B2GP-PLYP-D3(BJ)//ωB97X-D3(BJ) run on the gas-phase dissociative ionization e⁻ + ZrCl2(OH) → ZrCl(OH) + Cl⁺ + 2 e⁻ (remark: not checked against measurements; a ground state's spin is unsure) finished: thermochemical threshold energy at 0 K = 18.27 eV
CCSD(T)//ωB97X-D3(BJ) run on gas-phase ion-pair dissociation e⁻ + HfOI2 → HfI2⁺ + O⁻ + e⁻ (remark: not checked against measurements) finished: thermochemical threshold energy at 0 K = 13.38 eV
PBE0-D3(BJ)//ωB97X-D3(BJ) run on Cl⁺ fragment ion production via e⁻ + MoFCl → MoF + Cl⁺ + 2e⁻ in the gas phase (remark: not checked against measurements) finished: thermochemical threshold energy at 0 K = 17.01 eV
B2GP-PLYP-D3(BJ)//ωB97X-D3(BJ) run on dissociative ionization of gas-phase ZrHCl3 by electron impact to give ZrCl3⁺ + H + 2e⁻ (remark: not checked against measurements) finished: thermochemical threshold energy at 0 K = 10.68 eV
B2GP-PLYP-D3(BJ)//ωB97X-D3(BJ) run on gas-phase dissociative ionization e⁻ + SnMe(OH) → SnMe + OH⁺ + 2 e⁻ (remark: not checked against measurements) finished: thermochemical threshold energy at 0 K = 16.86 eV
r²SCAN-D4//ωB97X-D3(BJ) run on gas-phase ion-pair dissociation e⁻ + WSF2 → WSF⁺ + F⁻ + e⁻ (remark: not checked against measurements) finished: thermochemical threshold energy at 0 K = 11.23 eV
ωB97M-V//ωB97X-D3(BJ) run on gas-phase dissociative ionization e⁻ + RhCp(SMe2) → RhCp + Me2S⁺ + 2 e⁻ (remark: not checked against measurements; a ground state's spin is unsure) finished: thermochemical threshold energy at 0 K = 9.78 eV
CCSD(T)//ωB97X-D3(BJ) run on F⁺ fragment ion production via e⁻ + BF(NH2) → B(NH2) + F⁺ + 2e⁻ in the gas phase (remark: not checked against measurements) finished: thermochemical threshold energy at 0 K = 22.79 eV
CCSD(T)//ωB97X-D3(BJ) run on the gas-phase ion-pair formation e⁻ + BMe(PH3) → B(PH3)⁺ + CH3⁻ + e⁻ (remark: not checked against measurements; a ground state's spin is unsure) finished: thermochemical threshold energy at 0 K = 10.17 eV
r²SCAN-D4//ωB97X-D3(BJ) run on gas-phase dissociative ionization e⁻ + TaMeCl2 → TaMeCl + Cl⁺ + 2 e⁻ (remark: not checked against measurements; a ground state's spin is unsure) finished: thermochemical threshold energy at 0 K = 18.21 eV
r²SCAN-D4//ωB97X-D3(BJ) run on gas-phase dissociative electron attachment e⁻ + WCp(CO)(NO) → WCp(NO)⁻ + CO (remark: not checked against measurements; a ground state's spin is unsure) finished: thermochemical threshold energy at 0 K = 1.36 eV
PBE0-D3(BJ)//ωB97X-D3(BJ) run on gas-phase dissociative electron attachment e⁻ + PdH(acac) → PdH⁻ + acac, acac: acetylacetonato (remark: not checked against measurements) finished: thermochemical threshold energy at 0 K = 1.34 eV
r²SCAN-D4//ωB97X-D3(BJ) run on gas-phase dissociative electron attachment e⁻ + Rh(EtCp)(C2H4)2 → Rh(C2H4)2 + EtCp⁻ (remark: not checked against measurements) finished: thermochemical threshold energy at 0 K = 1.86 eV
ωB97M-V//ωB97X-D3(BJ) run on gas-phase ion-pair formation e⁻ + Mo(allyl)(CO)2 → Mo(allyl)(CO)⁻ + CO⁺ + e⁻ (remark: not checked against measurements; a ground state's spin is unsure) finished: thermochemical threshold energy at 0 K = 15.06 eV
r²SCAN-D4//ωB97X-D3(BJ) run on dissociative ionization of gas-phase MoO2ClI by electron impact to give MoO2I⁺ + Cl + 2e⁻ (remark: not checked against measurements) finished: thermochemical threshold energy at 0 K = 13.24 eV
r²SCAN-D4//ωB97X-D3(BJ) run on gas-phase ion-pair dissociation e⁻ + HfH2Cl → HfH2⁺ + Cl⁻ + e⁻ (remark: not checked against measurements) finished: thermochemical threshold energy at 0 K = 9.05 eV
PBE0-D3(BJ)//ωB97X-D3(BJ) run on Cl⁺ fragment ion production via e⁻ + TeCl4 → TeCl3 + Cl⁺ + 2e⁻ in the gas phase (remark: not checked against measurements) finished: thermochemical threshold energy at 0 K = 15.45 eV
r²SCAN-D4//ωB97X-D3(BJ) run on dissociative electron attachment to gas-phase NI2 giving NI⁻ (a weakly bound complex of fragments) + I (remark: not checked against measurements) finished: thermochemical threshold energy at 0 K = -0.08 eV
r²SCAN-D4//ωB97X-D3(BJ) run on the gas-phase dissociative electron attachment e⁻ + TiCp → Ti⁻ + Cp (remark: not checked against measurements; a ground state's spin is unsure) finished: thermochemical threshold energy at 0 K = 3.24 eV
r²SCAN-D4//ωB97X-D3(BJ) run on the gas-phase dissociative electron attachment e⁻ + CuCp(C2H4) → Cu(C2H4) + Cp⁻ (remark: not checked against measurements) finished: thermochemical threshold energy at 0 K = 2.31 eV
ωB97M-V//ωB97X-D3(BJ) run on H⁻ production by DEA to gas-phase CHI3 with CI3 as the neutral fragment (remark: not checked against measurements) finished: thermochemical threshold energy at 0 K = 3.14 eV
ωB97M-V//ωB97X-D3(BJ) run on the gas-phase dissociative ionization e⁻ + SiF2(SMe) → SiF(SMe) + F⁺ + 2 e⁻ (remark: not checked against measurements) finished: thermochemical threshold energy at 0 K = 21.89 eV
CCSD(T)//ωB97X-D3(BJ) run on H⁺ fragment ion production via e⁻ + CH2FCHF2 → CH2FCF2 + H⁺ + 2e⁻ in the gas phase, parent molecule: 1,1,2-trifluoroethane finished: thermochemical threshold energy at 0 K = 17.93 eV
PBE0-D3(BJ)//ωB97X-D3(BJ) run on gas-phase dissociative ionization e⁻ + Si(OH)3(OMe) → Si(OH)2(OMe) + OH⁺ + 2 e⁻ (remark: not checked against measurements) finished: thermochemical threshold energy at 0 K = 18.58 eV
ωB97M-V//ωB97X-D3(BJ) run on the gas-phase dissociative ionization e⁻ + RuI(CO)3 → RuI(CO)2 + CO⁺ + 2 e⁻ (remark: not checked against measurements) finished: thermochemical threshold energy at 0 K = 15.51 eV
PBE0-D3(BJ)//ωB97X-D3(BJ) run on gas-phase dissociative ionization e⁻ + IMe → C4H5N2⁺ (SMILES C[N+]1=[C-][N]C=C1) + CH3 + 2 e⁻, parent molecule: 1,3-dimethylimidazol-2-ylidene finished: thermochemical threshold energy at 0 K = 11.61 eV
CCSD(T)//ωB97X-D3(BJ) run on Br⁻ production by DEA to gas-phase MnBr3 with MnBr2 as the neutral fragment (remark: not checked against measurements) finished: thermochemical threshold energy at 0 K = -2.29 eV
ωB97M-V//ωB97X-D3(BJ) run on the gas-phase ion-pair formation e⁻ + Ti(NH2)3 → Ti(NH2)2⁺ + NH2⁻ + e⁻ (remark: not checked against measurements) finished: thermochemical threshold energy at 0 K = 9.72 eV
PBE0-D3(BJ)//ωB97X-D3(BJ) run on gas-phase ion-pair dissociation e⁻ + CF4 → CF3⁺ + F⁻ + e⁻ (remark: not checked against measurements) finished: thermochemical threshold energy at 0 K = 11.26 eV
CCSD(T)//ωB97X-D3(BJ) run on Cl⁺ fragment ion production via e⁻ + TaClBr → TaBr + Cl⁺ + 2e⁻ in the gas phase (remark: not checked against measurements; includes a large, rough spin-orbit shift; a ground state's spin is unsure) finished: thermochemical threshold energy at 0 K = 17.95 eV
r²SCAN-D4//ωB97X-D3(BJ) run on F⁺ fragment ion production via e⁻ + InF2I → InFI + F⁺ + 2e⁻ in the gas phase (remark: not checked against measurements) finished: thermochemical threshold energy at 0 K = 21.87 eV
r²SCAN-D4//ωB97X-D3(BJ) run on the gas-phase ion-pair formation e⁻ + NiCl2(SMe2) → NiCl2⁻ + Me2S⁺ + e⁻ (remark: not checked against measurements) finished: thermochemical threshold energy at 0 K = 6.93 eV